At the HSE12 level, Fe2Co (space group P-3m1) shows a computed band gap of 0.00 eV. According to HISS, zinc blende CoN (P = 3 GPa) has a computed band gap of 0.00 eV. According to HSE06, ordered Mg₀.₇₅Zn₀.₂₅O (space group Pm3̄m) (P = 20 GPa) has a computed band gap of 4.80 eV. According to LDA, Al₄Rh₂Ru₄NbTi (space group C2/m) has a computed band gap of 0.00 eV. According to PBEsol, L12 Ir₃Ta (space group Pm3̄m) (P = 2 GPa) has a computed band gap of 0.00 eV. According to DD-r2SCANH, CuNaC₂ (space group P4/mmm) (uniaxially strained by -0.5% along [100]) has a computed band gap of 2.55 eV. According to HSE06, MoTa (space group C2/m) has a computed band gap of 0.00 eV. According to r2SCAN+SOC, CaBiSe3 (space group C2/m) has a computed band gap of 1.05 eV.